{"formula": "amorphous indium gallium oxide with an atomic In:Ga ratio of 1:2", "case": "In atom (bonded to 6 O; to 5 O without the defect; 3.40 Å from the defect) at an O vacancy holding one H (charge -1; as H on metal; the missing O was bonded to 3 Ga; nearest metals Ga at 2.0 Å, Ga at 2.0 Å, Ga at 2.6 Å, In at 3.2 Å and Ga at 3.3 Å)", "xc": "HSE06 on r2SCAN geometries", "remark": "such values missed their lab check, which had only other elements; a learned potential made the glass; metals trap two of the electrons, and in HSE06 such forms are almost never as stable as charge +1", "¹¹⁵In nuclear quadrupole coupling constant (C_Q) [MHz]": -197}
{"formula": "the gas-phase ion-pair formation e⁻ + GaMe2(SiMe3) → GaMe2⁺ + SiMe3⁻ + e⁻", "xc": "CCSD(T)//ωB97X-D3(BJ)", "remark": "not checked against measurements", "thermodynamic threshold (T = 0 K) [eV]": 8.04}
{"formula": "near-interface As vacancy in HfO2/GaAs(110)", "case": "3.1 Å into the GaAs from interface 1, the upper (110) face of GaAs against HfO2, at a site bonded to 4 Ga, Fermi level at the VBM of GaAs, against grey As", "xc": "DFT-HSE06", "remark": "one site in one model; the defect moves or rebonds away from this site; not checked against measurements", "E_form(q = +1) [eV]": 1.70, "E_form(q = 0) [eV]": 2.50, "E_form(q = -1) [eV]": 2.88, "E_form(q = -2) [eV]": 4.24}
{"formula": "amorphous Ga-Zn oxide (Ga:Zn = 2:1)", "case": "O atom (bonded to 2 Ga and 1 Zn; to 2 Ga and 2 Zn without the defect; 3.59 Å from the defect) at an O vacancy with one H 2.5 Å away (charge -1; as H on metal; the missing O was bonded to 2 Ga and 2 Zn; the metals nearest to the vacant site are Zn at 1.6 Å, Ga at 2.1 Å, Ga at 2.2 Å, Zn at 2.4 Å and Ga at 3.6 Å)", "xc": "DFT-r2SCAN", "remark": "such values missed their lab check; a learned potential made the glass; metals trap two of the electrons", "¹⁷O NMR quadrupolar coupling parameter C_Q [MHz]": -2.54, "η (EFG)": 0.50}